DFT results

The (11-20) surface of Hg4ZnSe5 (R3m) (6.4 Å film) was studied in RPBE (remark: doubtful: it includes the strain energy of another functional's geometry), where its E$_{surf}$ equals 0.16 J/m².

The (001) surface plane of orthorhombic nickel monosilicide (Pnma) (t$_{film}$ = 14.0 Å) was studied in GGA-PBEsol (remark: doubtful: it includes the strain energy of another functional's geometry), where its E$_{surf}$ equals 2.10 J/m².

Within SCAN, the (100) surface plane of orthorhombic MgZnO$_2$ (Pmn2$_1$) (t$_{film}$ = 9.8 Å) (remark: doubtful: it includes the strain energy of another functional's geometry) is found to have an E$_{surf}$ of 1.38 J/m².

Within r²SCAN+rVV10, the (10$\bar{1}$0) surface plane of wurtzite indium arsenide (t$_{film}$ = 14.9 Å) (remark: doubtful: it includes the strain energy of another functional's geometry) is found to have an E$_{surf}$ of 0.61 J/m². Measurements on InAs (F-43m) find a surface energy of 0.43 J/m² (single crystal, (110) face, indentation).